Calculated properties

atomic H adsorbed on Al-terminated RuAl(100) precovered with 6.5 CH3 per nm², 1.07 nm² cell
functional: RPBE//rev-vdW-DF2
remark: the same calculation in rev-vdW-DF2 missed its lab check on clean surfaces
ΔE_f (vs. H₂(g)): -0.19 eV
adsorption energy difference from the bare surface (positive if weaker): -0.03 eV

OC(O)CC(O)O/Ir(100) adsorption system
functional: RPBE//rev-vdW-DF2
remark: the same calculation in rev-vdW-DF2 missed its lab check
energy of formation from H₂O(g), CH₄(g) and H₂(g): 6.43 eV